Computed values

Calculations on a surface Ta atom (bonded to 4 N, and to N of the adsorbate; 0.5 Å below the adsorbate-free surface's top heavy atom) beside intact adsorbed HfCp(NMe2)3 on distorted, bare (100) slab of cubic TaN (coverage 0.65 per nm²) with r²SCAN on r²SCAN+rVV10 geometries (remark: the thin slab distorts; the surface is metastable, as it has a lower form; a bond of the surface opens) yield a Bader charge of Ta (ground state) of 1.49 e and a Bader charge of Ta (with the core hole, counting its charge) of 0.92 e.